Simulation summary

Al on the Zr site complexed with an O monovacancy (Al(Zr)–V(O)) in monoclinic zirconia (charge +1, on the O site with 3 Zr at 2.05 to 2.16 Å, atom: Zr with 6 O at 2.04 to 2.22 Å, 2.3 Å from the defect) was studied in PBEsol ΔSCF on r²SCAN geometries (remark: such values missed their lab check, which had only other elements), where its core-level Zr 3d binding-energy shift (relative to the perfect crystal) equals 0.32 eV.